| Formula | Case | Method | Remark | Isotropic hyperfine constant a(²⁹Si) [MHz] | b(²⁹Si) (A∥ = a + 2b) [MHz] |
|---|---|---|---|---|---|
| diamond cubic Si | Zn-Zn pair (Zn(Si)–Zn(Si)), charge 0, spin 1, about D3d symmetry, nucleus: Si with 4 Si at 2.35 to 2.36 Å, 3.8 Å from the atom with the most spin, mean of 12 alike | PBEsol on HSE06 geometries | the ground state is unsure; probably depends on the cell's size; the isotropic part lacks core polarization | -2.11 | -1.24 |
| 4H-SiC | W-on-Si substitution (W(Si)), 4H polytype, charge +1, spin 1/2, on the quasi-cubic site of Si, about Cs symmetry, nucleus: Si with 4 C at 1.87 to 1.88 Å, 3.14 Å from the atom with the most spin, mean of 2 alike | PBEsol on HSE06 geometries | the isotropic part lacks core polarization | -64.6 | -3.99 |